Computed values

## ZnCo4 (I4/m, #87), (101) surface, thickness t = 8.9 Å
hybrid DFT (HSE06) results
calculated band gap: 0.00 eV